{"compound": "transition state for gas-phase abstraction from Al(CH3)2Cl by atomic fluorine to give Al(CH2)(CH3)Cl and HF", "system": "on the doublet surface", "method": "ωB97X-D3(BJ)", "magnitude of the imaginary frequency [cm-1]": 319, "Al-F distance (additional bond between the two reactants) [Å]": 1.97, "Al-F Mayer bond order (additional bond between the two reactants)": 0.44, "total Hirshfeld charge on the first reactant's atoms [e]": 0.11, "net spin population on the first reactant's atoms": 0.94}
{"compound": "transition state of the gas-phase ligand exchange TaBr5 + Al(N(CH3)2)3 → Ta(N(CH3)2)Br4 + Al(N(CH3)2)2Br", "system": "step 2 of 2 along the singlet reaction coordinate", "method": "ωB97X-D3(BJ)", "magnitude of the imaginary frequency [cm-1]": 49, "total Hirshfeld charge on the first reactant's atoms [e]": -0.03}
{"compound": "transition state of the gas-phase ligand exchange Nb(CH3O)5 + SiH3N(CH3)2 → Nb(N(CH3)2)(CH3O)4 + SiH3OCH3", "system": "step 2 of 2 along the singlet reaction coordinate", "method": "ωB97X-D3(BJ)", "magnitude of the imaginary frequency [cm-1]": 68, "total Hirshfeld charge on the first reactant's atoms [e]": 0.06}
{"compound": "saddle point for the gas-phase RuOF4 + H2S → Ru(OH)(SH)F4 addition", "system": "triplet PES", "method": "ωB97X-D3(BJ)", "remark": "spin-contaminated", "magnitude of the imaginary frequency [cm-1]": 1656, "O-S distance (additional bond between the two reactants) [Å]": 2.46, "O-S Mayer bond order (additional bond between the two reactants)": 0.16, "total Hirshfeld charge on the first reactant's atoms [e]": -0.32, "net spin population on the first reactant's atoms": 2.32}
{"compound": "gas-phase protonolysis TS for BF(CH3)2 + HF → BF2CH3 + CH4", "system": "on the singlet potential energy surface", "method": "ωB97X-D3(BJ)", "magnitude of the imaginary frequency [cm-1]": 1153, "B-H distance (additional bond between the two reactants) [Å]": 1.49, "B-H Mayer bond order (additional bond between the two reactants)": 0.15, "total Hirshfeld charge on the first reactant's atoms [e]": -0.01}
{"compound": "transition state for gas-phase ligand exchange between WH2Br3 and SiH4 to give WH3Br2 and SiH3Br", "system": "on the doublet surface", "method": "ωB97X-D3(BJ)", "magnitude of the imaginary frequency [cm-1]": 235, "W-Si distance (additional bond between the two reactants) [Å]": 3.12, "W-Si Mayer bond order (additional bond between the two reactants)": 0.24, "total Hirshfeld charge on the first reactant's atoms [e]": -0.02, "net spin population on the first reactant's atoms": 1.00}
{"compound": "gas-phase protonolysis TS for MoBr4 + HCOOH → Mo(HCOO)Br3 + HBr", "system": "triplet PES", "method": "ωB97X-D3(BJ)", "magnitude of the imaginary frequency [cm-1]": 99, "total Hirshfeld charge on the first reactant's atoms [e]": 0.14, "net spin population on the first reactant's atoms": 1.93}
{"compound": "the transition state of the gas-phase ligand exchange Ti(N(CH3)2)2Cl2 + Si2H6 → TiH(N(CH3)2)Cl2 + CH3N(CH3)SiH2SiH3", "system": "singlet path", "method": "ωB97X-D3(BJ)", "magnitude of the imaginary frequency [cm-1]": 100, "Ti-Si distance (additional bond between the two reactants) [Å]": 2.83, "Ti-Si Mayer bond order (additional bond between the two reactants)": 0.20, "total Hirshfeld charge on the first reactant's atoms [e]": 0.12}
{"compound": "gas-phase protonolysis TS for SiCl2(OH)2 + H2O → SiCl(OH)3 + HCl", "system": "on the singlet potential energy surface", "method": "ωB97X-D3(BJ)", "magnitude of the imaginary frequency [cm-1]": 153, "total Hirshfeld charge on the first reactant's atoms [e]": -0.29}
{"compound": "the transition state of the gas-phase silylation RuCl4 + SiH2Cl2 → Ru(SiHCl2)Cl3 + HCl", "system": "singlet path", "method": "ωB97X-D3(BJ)", "magnitude of the imaginary frequency [cm-1]": 664, "Ru-Cl distance (additional bond between the two reactants) [Å]": 2.67, "Ru-Cl Mayer bond order (additional bond between the two reactants)": 0.32, "Ru-H distance (additional bond between the two reactants) [Å]": 1.60, "Ru-H Mayer bond order (additional bond between the two reactants)": 0.55, "Cl-Si distance (additional bond between the two reactants) [Å]": 2.86}
{"compound": "the transition state of the gas-phase ligand exchange AlH(CH3)Cl + SiH4 → AlH2Cl + SiH3CH3", "system": "singlet path", "method": "ωB97X-D3(BJ)", "magnitude of the imaginary frequency [cm-1]": 399, "Al-Si distance (additional bond between the two reactants) [Å]": 2.59, "Al-Si Mayer bond order (additional bond between the two reactants)": 0.34, "total Hirshfeld charge on the first reactant's atoms [e]": -0.01}
{"compound": "transition state of the gas-phase oxidative addition Rh(C2H4)2(acac) + PH3 → RhH(C2H4)2(acac)(PH2)", "system": "singlet path; acac: acetylacetonate", "method": "ωB97X-D3(BJ)", "magnitude of the imaginary frequency [cm-1]": 389, "total Hirshfeld charge on the first reactant's atoms [e]": 0.11}
{"compound": "gas-phase protonolysis TS for RuF5 + H2O2 → Ru(OOH)F4 + HF", "system": "quartet spin surface", "method": "ωB97X-V", "magnitude of the imaginary frequency [cm-1]": 173, "total Hirshfeld charge on the first reactant's atoms [e]": -0.25, "net spin population on the first reactant's atoms": 2.01}
{"compound": "transition state of the gas-phase protolysis SiH2(N(CH3)2)(OCH3) + CH3OH → SiH(N(CH3)2)(OCH3)2 + H2", "system": "on the singlet potential energy surface", "method": "ωB97X-D3(BJ)", "magnitude of the imaginary frequency [cm-1]": 1161, "Si-H distance (additional bond between the two reactants) [Å]": 1.89, "Si-H Mayer bond order (additional bond between the two reactants)": 0.15, "total Hirshfeld charge on the first reactant's atoms [e]": -0.10}
{"compound": "transition state for gas-phase ligand exchange between Mo(CH3)F5 and Al(CH3)3 to give Mo(CH3)2F4 and Al(CH3)2F", "system": "on the singlet potential energy surface", "method": "ωB97X-V", "magnitude of the imaginary frequency [cm-1]": 122, "total Hirshfeld charge on the first reactant's atoms [e]": 0.19}
{"compound": "the transition state of the gas-phase reaction Hf(CH3O)(MeCp)2(CH3) + cyclo[OSiH2OSiH2OSiH2] → Hf(OSiH2OSiH2OSiH2(cyclo[C(CH3)CHCHCHCH]))(CH3O)(MeCp)(CH3)", "system": "singlet path; second reactant: a molecular model of a siloxane ring of three Si; surface modeled: silica", "method": "ωB97X-D3(BJ)", "magnitude of the imaginary frequency [cm-1]": 133, "C-Si distance (additional bond between the two reactants) [Å]": 2.54, "C-Si Mayer bond order (additional bond between the two reactants)": 0.19, "total Hirshfeld charge on the first reactant's atoms [e]": 0.28}
{"compound": "gas-phase protonolysis TS for Al(CH3)2Cl + PH3 → Al(CH3)2(PH2) + HCl", "system": "on the singlet potential energy surface", "method": "ωB97X-D3(BJ)", "magnitude of the imaginary frequency [cm-1]": 490, "total Hirshfeld charge on the first reactant's atoms [e]": -0.03}
{"compound": "transition state of the gas-phase reaction MoCp2 + Si(OH)(OSiH3)3 → MoH(OSi(OSiH3)3)Cp2", "system": "triplet path; second reactant: a molecular model of a lone silanol; surface modeled: silica", "method": "ωB97X-D3(BJ)", "magnitude of the imaginary frequency [cm-1]": 716, "total Hirshfeld charge on the first reactant's atoms [e]": 0.57, "net spin population on the first reactant's atoms": 1.87}
{"compound": "the transition state of the gas-phase ligand exchange Ir(acac)(cod) + AlCl3 → Ir(cod)Cl + Al(acac)Cl2", "system": "singlet path, step 1 of 2; acac: acetylacetonate, cod: 1,5-cyclooctadiene", "method": "ωB97X-D3(BJ)", "magnitude of the imaginary frequency [cm-1]": 229, "C-Al distance (shorter additional bond between the two reactants) [Å]": 2.35, "C-Al Mayer bond order (shorter additional bond between the two reactants)": 0.37, "C-Al distance (longer additional bond between the two reactants) [Å]": 2.45, "C-Al Mayer bond order (longer additional bond between the two reactants)": 0.14, "total Hirshfeld charge on the first reactant's atoms [e]": 0.27}
{"compound": "gas-phase protonolysis TS for HfI4 + CH3SH → Hf(CH3S)I3 + HI", "system": "on the singlet potential energy surface", "method": "ωB97X-D3(BJ)", "magnitude of the imaginary frequency [cm-1]": 433, "Hf-C distance (additional bond between the two reactants) [Å]": 2.80, "Hf-C Mayer bond order (additional bond between the two reactants)": 0.18, "total Hirshfeld charge on the first reactant's atoms [e]": -0.03}
{"compound": "gas-phase protonolysis TS for Si(CH3)3(OCH3) + CH3OH → Si(CH3)2(OCH3)2 + CH4", "system": "on the singlet potential energy surface", "method": "ωB97X-D3(BJ)", "magnitude of the imaginary frequency [cm-1]": 856, "total Hirshfeld charge on the first reactant's atoms [e]": -0.14}
{"compound": "the transition state of the gas-phase oxidative addition Rh(hfac)(CO)2 + HI → RhH(hfac)I(CO)2", "system": "singlet path; hfac: hexafluoroacetylacetonate", "method": "ωB97X-D3(BJ)", "magnitude of the imaginary frequency [cm-1]": 177, "total Hirshfeld charge on the first reactant's atoms [e]": 0.06}
{"compound": "transition state of the gas-phase ligand exchange IrCl(CO)3 + SiH3N(CH3)2 → Ir(N(CH3)2)(CO)3 + SiH3Cl", "system": "on the singlet potential energy surface", "method": "ωB97X-D3(BJ)", "magnitude of the imaginary frequency [cm-1]": 32, "C-N distance (additional bond between the two reactants) [Å]": 3.90, "C-N Mayer bond order (additional bond between the two reactants)": 0.12, "total Hirshfeld charge on the first reactant's atoms [e]": 0.08}
{"compound": "transition state of the gas-phase protolysis Mo(CH2CHCH2)Cp(CO)2 + HBr → MoCpBr(CO)2 + CH3CHCH2", "system": "on the singlet potential energy surface", "method": "ωB97X-D3(BJ)", "magnitude of the imaginary frequency [cm-1]": 957, "Mo-H distance (additional bond between the two reactants) [Å]": 2.20, "Mo-H Mayer bond order (additional bond between the two reactants)": 0.17, "total Hirshfeld charge on the first reactant's atoms [e]": 0.41}